Simulation summary

r2SCAN+U+rVV10 predicts that C₂H₁₄F₂Fe₂N₂O₁₀S₂ (space group P-1) has an EFG Vzz (N) of 2.38 ×10²¹ V/m², a N quadrupolar asymmetry parameter ηQ of 0.05, a N quadrupolar coupling constant CQ (absolute value) of 1.18 MHz, a highest nuclear quadrupole resonance frequency of nitrogen of 0.898 MHz, an EFG Vzz (C) of 3.63 ×10²¹ V/m² and a C quadrupolar asymmetry parameter ηQ of 0.31.

r2SCAN meta-GGA predicts that CaRhSi₂ (space group Pnma) has an EFG Vzz (Ca) of 0.27 ×10²¹ V/m², a Ca quadrupolar asymmetry parameter ηQ of 0.36, a Ca quadrupolar coupling constant CQ (absolute value) of 0.264 MHz, a highest nuclear quadrupole resonance frequency of calcium of 0.056 MHz, an EFG Vzz (Rh) of -4.66 ×10²¹ V/m² and a Rh quadrupolar asymmetry parameter ηQ of 0.67.

r2SCAN meta-GGA gives Y₂FeIr₂ (space group Immm) an EFG Vzz (Y) of -7.34 ×10²¹ V/m², an Y quadrupolar asymmetry parameter ηQ of 0.49, an EFG Vzz (Fe) of -4.43 ×10²¹ V/m² and a Fe quadrupolar asymmetry parameter ηQ of 0.42.

r2SCAN meta-GGA gives Ca2AgZn2 (space group C2/c) an EFG Vzz (Ca) of 1.12 ×10²¹ V/m², a Ca quadrupolar asymmetry parameter ηQ of 0.31, a Ca quadrupolar coupling constant CQ (absolute value) of 1.10 MHz, a highest nuclear quadrupole resonance frequency of calcium of 0.234 MHz, an EFG Vzz (Ag) of -2.76 ×10²¹ V/m² and an Ag quadrupolar asymmetry parameter ηQ of 0.72.

r2SCAN meta-GGA predicts that CsBS₃O₁₁ (space group P2₁/c) has an EFG Vzz (Cs) of -1.71 ×10²¹ V/m², a Cs quadrupolar asymmetry parameter ηQ of 0.42, a Cs quadrupolar coupling constant CQ (absolute value) of 0.142 MHz, a highest nuclear quadrupole resonance frequency of cesium of 0.030 MHz, an EFG Vzz (B) of 0.54 ×10²¹ V/m² and a B quadrupolar asymmetry parameter ηQ of 0.67.

r2SCAN+rVV10 predicts that RbAgPaTe₃ (space group Cmcm) has an EFG Vzz (Rb) of 0.55 ×10²¹ V/m², a Rb quadrupolar asymmetry parameter ηQ of 0.51, a Rb quadrupolar coupling constant CQ (absolute value) of 1.77 MHz, a highest nuclear quadrupole resonance frequency of rubidium of 0.920 MHz, an EFG Vzz (Ag) of -1.63 ×10²¹ V/m² and an Ag quadrupolar asymmetry parameter ηQ of 0.32.

r2SCAN meta-GGA gives CaHf₂Pd₃ (space group P4/mmm) an EFG Vzz (Ca) of -3.24 ×10²¹ V/m², a Ca quadrupolar asymmetry parameter ηQ of 0.00, a Ca quadrupolar coupling constant CQ (absolute value) of 3.20 MHz, a highest nuclear quadrupole resonance frequency of calcium of 0.685 MHz, an EFG Vzz (Hf) of 6.28 ×10²¹ V/m² and a Hf quadrupolar asymmetry parameter ηQ of 0.00.

r2SCAN meta-GGA gives Y₂MnPt₃Ga₄ (space group P-4m2) an EFG Vzz (Y) of 5.20 ×10²¹ V/m², an Y quadrupolar asymmetry parameter ηQ of 0.38, an EFG Vzz (Mn) of 0.67 ×10²¹ V/m², a Mn quadrupolar asymmetry parameter ηQ of 0.61, a Mn quadrupolar coupling constant CQ (absolute value) of 5.34 MHz and a highest nuclear quadrupole resonance frequency of manganese of 1.51 MHz.

r2SCAN meta-GGA gives tetragonal spinel CuRh₂O₄ an EFG Vzz (Cu) of -9.73 ×10²¹ V/m², a Cu quadrupolar asymmetry parameter ηQ of 0.00, a Cu quadrupolar coupling constant CQ (absolute value) of 51.7 MHz, a highest nuclear quadrupole resonance frequency of copper of 25.9 MHz, an EFG Vzz (Rh) of 3.50 ×10²¹ V/m² and a Rh quadrupolar asymmetry parameter ηQ of 0.65.

r2SCAN+rVV10 predicts that Ag6MgBr8 (space group Fm-3m) has an EFG Vzz (Ag) of 0.65 ×10²¹ V/m², an Ag quadrupolar asymmetry parameter ηQ of 0.85 and an EFG Vzz (Mg) of 0.00 ×10²¹ V/m².

r2SCAN meta-GGA gives La₂Co (space group Pnma) an EFG Vzz (Co) of 12.2 ×10²¹ V/m², a Co quadrupolar asymmetry parameter ηQ of 0.56, a Co quadrupolar coupling constant CQ (absolute value) of 124 MHz and a highest nuclear quadrupole resonance frequency of cobalt of 25.7 MHz.

r2SCAN meta-GGA predicts that BaY₂Si₆ (space group P6/mmm) has an EFG Vzz (Si) of -2.17 ×10²¹ V/m² and a Si quadrupolar asymmetry parameter ηQ of 0.86.

r2SCAN meta-GGA gives La₂Ni₃PdGa₂ (space group P3m1) an EFG Vzz (Pd) of 10.3 ×10²¹ V/m², a Pd quadrupolar asymmetry parameter ηQ of 0.00, a Pd quadrupolar coupling constant CQ (absolute value) of 164 MHz and a highest nuclear quadrupole resonance frequency of palladium of 49.2 MHz.

r2SCAN meta-GGA gives CoAlAm3S7 (space group P63) an EFG Vzz (Co) of 0.75 ×10²¹ V/m², a Co quadrupolar asymmetry parameter ηQ of 0.00, a Co quadrupolar coupling constant CQ (absolute value) of 7.64 MHz, a highest nuclear quadrupole resonance frequency of cobalt of 1.64 MHz and an EFG Vzz (Al) of 0.00 ×10²¹ V/m².

r2SCAN meta-GGA gives In₃GaF₆ (space group Fm-3m) an EFG Vzz (Ga) of 0.00 ×10²¹ V/m², an EFG Vzz (F) of 7.88 ×10²¹ V/m² and a F quadrupolar asymmetry parameter ηQ of 0.00.

r2SCAN+U gives CuCd2V2O8 (space group P-1) an EFG Vzz (V) of 1.65 ×10²¹ V/m², a V quadrupolar asymmetry parameter ηQ of 0.55, a V quadrupolar coupling constant CQ (absolute value) of 2.07 MHz and a highest nuclear quadrupole resonance frequency of vanadium of 0.430 MHz.

r2SCAN meta-GGA predicts that Zr₄Al₃ (space group P6/mmm) has an EFG Vzz (Al) of -1.52 ×10²¹ V/m², an Al quadrupolar asymmetry parameter ηQ of 0.99, an Al quadrupolar coupling constant CQ (absolute value) of 5.40 MHz and a highest nuclear quadrupole resonance frequency of aluminum of 1.43 MHz.

r2SCAN meta-GGA predicts that Zr₂CuAs₃ (space group P-4m2) has an EFG Vzz (Zr) of 4.50 ×10²¹ V/m², a Zr quadrupolar asymmetry parameter ηQ of 0.51, a Zr quadrupolar coupling constant CQ (absolute value) of 19.2 MHz, a highest nuclear quadrupole resonance frequency of zirconium of 5.49 MHz, an EFG Vzz (Cu) of 5.52 ×10²¹ V/m² and a Cu quadrupolar asymmetry parameter ηQ of 0.00.

r2SCAN+rVV10 predicts that AgBSe₂ (space group C2/c) has an EFG Vzz (Ag) of -11.0 ×10²¹ V/m², an Ag quadrupolar asymmetry parameter ηQ of 0.10, an EFG Vzz (B) of -0.117 ×10²¹ V/m², a B quadrupolar asymmetry parameter ηQ of 0.11, a B quadrupolar coupling constant CQ (absolute value) of 0.115 MHz and a highest nuclear quadrupole resonance frequency of boron of 0.058 MHz.

r2SCAN meta-GGA gives Rb3LaF6 (space group C2/m) an EFG Vzz (La) of -4.88 ×10²¹ V/m², a La quadrupolar asymmetry parameter ηQ of 0.68, a La quadrupolar coupling constant CQ (absolute value) of 24.3 MHz and a highest nuclear quadrupole resonance frequency of lanthanum of 4.95 MHz.

r2SCAN meta-GGA gives Ca₃Pt₃CuAs₄ (space group Pmmm) an EFG Vzz (Cu) of -1.48 ×10²¹ V/m², a Cu quadrupolar asymmetry parameter ηQ of 0.63, a Cu quadrupolar coupling constant CQ (absolute value) of 7.88 MHz and a highest nuclear quadrupole resonance frequency of copper of 4.20 MHz.

r2SCAN meta-GGA gives Ca₂ScSbO₆ (space group P2₁/m) an EFG Vzz (Sc) of -5.96 ×10²¹ V/m², a Sc quadrupolar asymmetry parameter ηQ of 0.04, a Sc quadrupolar coupling constant CQ (absolute value) of 31.7 MHz, a highest nuclear quadrupole resonance frequency of scandium of 6.80 MHz, an EFG Vzz (Sb) of 16.3 ×10²¹ V/m² and a Sb quadrupolar asymmetry parameter ηQ of 0.13.

r2SCAN meta-GGA gives CaAu₃Al₇ (space group R-3c) an EFG Vzz (Ca) of 0.71 ×10²¹ V/m², a Ca quadrupolar asymmetry parameter ηQ of 0.00, a Ca quadrupolar coupling constant CQ (absolute value) of 0.696 MHz and a highest nuclear quadrupole resonance frequency of calcium of 0.149 MHz.

r2SCAN meta-GGA predicts that Pd₃Bi₂ (space group Ibam) has an EFG Vzz (Bi) of 21.8 ×10²¹ V/m², a Bi quadrupolar asymmetry parameter ηQ of 0.36, a Bi quadrupolar coupling constant CQ (absolute value) of 223 MHz and a highest nuclear quadrupole resonance frequency of bismuth of 36.7 MHz.